Computed values

1. (0001)-oriented TaSn2 surface (P6422, No. 181), 9.8 Å film: r2SCAN+SOC vacuum work function 4.28 eV
2. (101)-oriented V3B2 surface (P4/mbm, No. 127), 6.6 Å film: DFT (PBEsol) vacuum work function 3.93 eV
3. (11-20)-oriented Zr3TiAs4 surface (P3m1, No. 156), 3.7 Å film: r2SCAN+SOC vacuum work function 4.61 eV
4. ZrTaSnSe6 (Cm), sheet, 1 layer: r2SCAN+D3(BJ) (remark: doubtful) vacuum work function 5.36 eV
5. (100)-oriented MgZr3N4 surface (I4/mmm, No. 139), 6.8 Å film: DFT (r2SCAN) (remark: doubtful) vacuum work function 2.11 eV
6. CoPd2 (C2/m), (100) surface, 9.7 Å film: DFT (r2SCAN) vacuum work function 4.57 eV
7. BaScIrO6 (P312), (11-20) surface, 8.0 Å film: hybrid DFT (HSE06) vacuum work function 6.18 eV
8. (010)-oriented YIrGe surface (Pnma, No. 62), 4.3 Å film: hybrid DFT (HSE06) vacuum work function 3.14 eV
9. (110)-oriented Co4Ni3 surface (Immm, No. 71), 4.0 Å film: DFT (PBEsol) vacuum work function 5.16 eV
10. (10-10)-oriented Pd7Cu4Ga surface (P-3m1, No. 164), 3.7 Å film: GAM vacuum work function 4.55 eV
11. (110)-oriented rutile vanadium(IV) oxide surface (P42/mnm, No. 136), 6.4 Å film: DFT (r2SCAN) vacuum work function 5.54 eV [experiment: VO2 (P21/c): work function = 4.81 eV]
12. Pd2AuBi, (110)-cut slab, about 9 Å thick, with Ag for the outermost Au: DFT-LDA vacuum work function 4.65 eV
13. (100)-oriented MoPt2 surface (Immm, No. 71), 9.6 Å film: rev-vdW-DF2 vacuum work function 4.94 eV
14. HfFeGe (I4/mmm), (100) surface, 3.7 Å film: DFT (r2SCAN) (remark: doubtful) vacuum work function 4.35 eV
15. (110)-oriented LaSc2Al3 surface (P4/mmm, No. 123), 7.3 Å film: DFT (PBEsol) vacuum work function 3.62 eV
16. Zr2MnRh, (110) film, about 11 Å thick: hybrid DFT (HSE06) (remark: doubtful) vacuum work function 3.98 eV